Compound; Space group; Method; Result
Mg2Pt; I4/mcm; r2SCAN; "plasma energy 4.4 eV; root mean square Fermi speed 0.73 ×10⁶ m/s; coupling weighted logarithmic mean phonon energy 16 meV; coupling weighted root mean square phonon energy 22 meV; lambda times mean square phonon energy 93 meV²; phonon energy below which half of lambda lies 20 meV"
LaIrIn5; P4/mmm; PBEsol with spin–orbit coupling; "plasma energy 4.4 eV; root mean square Fermi speed 0.71 ×10⁶ m/s; states of both spins at Fermi level 0.35 per eV per atom; electron phonon coupling lambda 0.27; transport electron phonon coupling 0.27; phonon energy below which half of the transport coupling lies 11 meV"
zirconium carbosulfide MAX phase; P6_3/mmc; r2SCAN; "plasma energy 3.3 eV; root mean square Fermi speed 0.62 ×10⁶ m/s; states of both spins at Fermi level 0.17 per eV per atom; electron phonon coupling lambda 0.16; transport electron phonon coupling 0.17; phonon energy below which half of the transport coupling lies 28 meV"
Sc3MgRu2; P4/mmm; r2SCAN; "plasma energy 4.7 eV; root mean square Fermi speed 0.54 ×10⁶ m/s; coupling weighted logarithmic mean phonon energy 18 meV; coupling weighted root mean square phonon energy 22 meV; lambda times mean square phonon energy 120 meV²; phonon energy below which half of lambda lies 21 meV"
Sc2InS; R3m; r2SCAN; "plasma energy (a) 3.9 eV; plasma energy (c) 2.3 eV"
B2 iron rhodium; -; PBEsol; "plasma energy (carriers by spin, majority) 4.7 eV; states at Fermi level (carriers by spin, majority) 0.10 per eV per atom; electron phonon coupling lambda (carriers by spin, majority) 0.078; transport electron phonon coupling (carriers by spin, majority) 0.069; plasma energy (carriers by spin, minority) 3.5 eV; states at Fermi level (carriers by spin, minority) 0.92 per eV per atom"
Pd2As; Cmc21; r2SCAN; "plasma energy 2.9 eV; root mean square Fermi speed 0.43 ×10⁶ m/s; coupling weighted logarithmic mean phonon energy 6.8 meV; coupling weighted root mean square phonon energy 11 meV; lambda times mean square phonon energy 67 meV²; phonon energy below which half of lambda lies 6.1 meV"
GdNi2P2; I4/mmm; PBEsol; "plasma energy (carriers by spin, each) 2.6 eV; states at Fermi level (carriers by spin, each) 0.17 per eV per atom; electron phonon coupling lambda (carriers by spin, each) 0.23; transport electron phonon coupling (carriers by spin, each) 0.26"
TaRu3; P-6m2; r2SCAN; "plasma energy 6.2 eV; root mean square Fermi speed 0.48 ×10⁶ m/s; coupling weighted logarithmic mean phonon energy 9.7 meV; coupling weighted root mean square phonon energy 15 meV; lambda times mean square phonon energy 260 meV²; phonon energy below which half of lambda lies 12 meV"
Mo3S4; R-3; r2SCAN; "plasma energy (a) 1.7 eV; plasma energy (c) 1.6 eV"
C15 TaV2; Fd-3m; r2SCAN; "plasma energy 3.2 eV; root mean square Fermi speed 0.16 ×10⁶ m/s; states of both spins at Fermi level 2.23 per eV per atom; electron phonon coupling lambda 1.09; transport electron phonon coupling 1.30; phonon energy below which half of the transport coupling lies 24 meV"
LiCaPb; P-6m2; r2SCAN; "plasma energy 2.6 eV; root mean square Fermi speed 0.46 ×10⁶ m/s; states of both spins at Fermi level 0.32 per eV per atom; electron phonon coupling lambda 0.30; transport electron phonon coupling 0.31; phonon energy below which half of the transport coupling lies 8.7 meV"
Fe6GaGe; P4/mmm; PBEsol; "plasma energy (carriers by spin, majority) 1.6 eV; states at Fermi level (carriers by spin, majority) 0.068 per eV per atom; electron phonon coupling lambda (carriers by spin, majority) 0.052; transport electron phonon coupling (carriers by spin, majority) 0.056; plasma energy (carriers by spin, minority) 2.6 eV; states at Fermi level (carriers by spin, minority) 0.40 per eV per atom"
HfAu; P4/nmm; PBEsol with spin–orbit coupling; "plasma energy (a) 4.6 eV; plasma energy (c) 3.6 eV"
Mn2CoIn; Imm2; PBEsol; "plasma energy (carriers by spin, each) 1.2 eV; states at Fermi level (carriers by spin, each) 0.24 per eV per atom; electron phonon coupling lambda (carriers by spin, each) 0.26; transport electron phonon coupling (carriers by spin, each) 0.26"
Mn4CoAl5; P4/mmm; PBEsol; "plasma energy (carriers by spin, each) 2.5 eV; states at Fermi level (carriers by spin, each) 0.22 per eV per atom; electron phonon coupling lambda (carriers by spin, each) 0.24; transport electron phonon coupling (carriers by spin, each) 0.26"
Mg4AuIn2; I4/mmm; PBEsol with spin–orbit coupling; "plasma energy 6.6 eV; root mean square Fermi speed 1.06 ×10⁶ m/s; coupling weighted logarithmic mean phonon energy 11 meV; coupling weighted root mean square phonon energy 16 meV; lambda times mean square phonon energy 88 meV²; phonon energy below which half of lambda lies 10 meV"
Ca2YAg3; P4/mmm; r2SCAN; "plasma energy 4.9 eV; root mean square Fermi speed 0.56 ×10⁶ m/s; coupling weighted logarithmic mean phonon energy 9.4 meV; coupling weighted root mean square phonon energy 12 meV; lambda times mean square phonon energy 55 meV²; phonon energy below which half of lambda lies 8.5 meV"
AgTi3S6; P-31c; r2SCAN; "plasma energy (a) 2.6 eV; plasma energy (c) 1.2 eV"
La8As4PS3; R-3m; r2SCAN; "plasma energy (a) 3.8 eV; plasma energy (c) 3.9 eV"
YMn6Sn6 (Y166); P6/mmm; PBEsol; "plasma energy (carriers by spin, majority) 2.1 eV; states at Fermi level (carriers by spin, majority) 0.11 per eV per atom; electron phonon coupling lambda (carriers by spin, majority) 0.088; transport electron phonon coupling (carriers by spin, majority) 0.10; plasma energy (carriers by spin, minority) 1.7 eV; states at Fermi level (carriers by spin, minority) 0.24 per eV per atom"
ScTe2; Immm; r2SCAN; "plasma energy 4.0 eV; root mean square Fermi speed 0.78 ×10⁶ m/s; states of both spins at Fermi level 0.28 per eV per atom; electron phonon coupling lambda 0.45; transport electron phonon coupling 0.56; phonon energy below which half of the transport coupling lies 12 meV"
Pt5SnP; P4/mmm; PBEsol with spin–orbit coupling; "plasma energy (a) 3.6 eV; plasma energy (c) 4.3 eV"
GeSbTe3; R3m; PBEsol with spin–orbit coupling; "plasma energy (a) 5.0 eV; plasma energy (c) 4.4 eV"
YCd3; Fm-3m; r2SCAN; "plasma energy 5.4 eV; root mean square Fermi speed 0.91 ×10⁶ m/s; states of both spins at Fermi level 0.30 per eV per atom; electron phonon coupling lambda 0.33; transport electron phonon coupling 0.36; phonon energy below which half of the transport coupling lies 7.8 meV"
CaAu; Cmcm; r2SCAN; "plasma energy 4.9 eV; root mean square Fermi speed 0.58 ×10⁶ m/s; coupling weighted logarithmic mean phonon energy 9.1 meV; coupling weighted root mean square phonon energy 13 meV; lambda times mean square phonon energy 58 meV²; phonon energy below which half of lambda lies 7.8 meV"
HfAuGa; P-6m2; PBEsol with spin–orbit coupling; "plasma energy 2.6 eV; root mean square Fermi speed 0.37 ×10⁶ m/s; coupling weighted logarithmic mean phonon energy 11 meV; coupling weighted root mean square phonon energy 13 meV; lambda times mean square phonon energy 49 meV²; phonon energy below which half of lambda lies 11 meV"
RuSi (ruthenium monosilicide); Immm; r2SCAN; "plasma energy (a) 5.3 eV; plasma energy (b) 4.4 eV; plasma energy (c) 2.3 eV"
half-Heusler MnNiSb; -; PBEsol; "plasma energy (carriers by spin, majority) 5.2 eV; states at Fermi level (carriers by spin, majority) 0.24 per eV per atom; electron phonon coupling lambda (carriers by spin, majority) 0.21; transport electron phonon coupling (carriers by spin, majority) 0.22"
Y3Ni2Ga7; Cmmm; r2SCAN; "plasma energy 4.3 eV; root mean square Fermi speed 0.53 ×10⁶ m/s; coupling weighted logarithmic mean phonon energy 13 meV; coupling weighted root mean square phonon energy 16 meV; lambda times mean square phonon energy 120 meV²; phonon energy below which half of lambda lies 12 meV"
Nb3Se2; I4/mmm; r2SCAN; "plasma energy 4.1 eV; root mean square Fermi speed 0.63 ×10⁶ m/s; states of both spins at Fermi level 0.33 per eV per atom; electron phonon coupling lambda 0.40; transport electron phonon coupling 0.42; phonon energy below which half of the transport coupling lies 18 meV"
cubic Laves phase TaCr2; -; r2SCAN; "plasma energy 4.2 eV; root mean square Fermi speed 0.32 ×10⁶ m/s; coupling weighted logarithmic mean phonon energy 21 meV; coupling weighted root mean square phonon energy 26 meV; lambda times mean square phonon energy 500 meV²; phonon energy below which half of lambda lies 22 meV"